First-principles data

gas-phase reaction [Ba(OMe)2]2 → 2 Ba(OMe)2 / a collision-limit estimate on ωB97M-V//PBE0-D3(BJ) (remark: not checked against measurements) / upper limit of log10 k∞ (k∞ in s⁻¹) at 200 °C -3.5 / upper limit of log10 k∞ (k∞ in s⁻¹) at 300 °C 0.5 / upper limit of log10 k∞ (k∞ in s⁻¹) at 400 °C 3.3
gas-phase reaction Zr(NH2)(OMe)3 → Zr(NH2)(OMe)2 + OMe / a collision-limit estimate on r2SCAN-D4//PBE0-D3(BJ) (remark: not checked against measurements) / upper limit of log10 k∞ (k∞ in s⁻¹) at 200 °C -30.3 / upper limit of log10 k∞ (k∞ in s⁻¹) at 300 °C -21.7 / upper limit of log10 k∞ (k∞ in s⁻¹) at 400 °C -15.7